## A15 Ta$_{3}$Ge in Pm$\bar{3}$n, cubic, neutral carbon interstitial, 32 atoms/cell
r2SCAN meta-GGA results
largest host-atom relaxation distance: 0.525 Å